Simulation summary

TASK predicts that O_i near the o-HfO2(100)/a-SiO2 interface (located 0.5 Å from interface 1 within a-SiO2, at q = +1 bonded to 1 Hf + 1 O, at q = -2 bonded to 1 Hf + 1 Si) (remark: one site in one model; a metastable level in HSE06; the same calculation in HSE06 missed its lab check) has a (+1/0) charge transition level above the VBM of orthorhombic HfO2 of 1.37 eV, a (0/-1) charge transition level above the VBM of orthorhombic HfO2 of 1.74 eV and a (-1/-2) charge transition level above the VBM of orthorhombic HfO2 of 0.61 eV.